DFT results

Compound, Symmetry, Method, Density [g/cm³], Cohesive energy [eV/atom]
Cd6InSb4I3, R3, r²SCAN+rVV10, 5.38, 2.13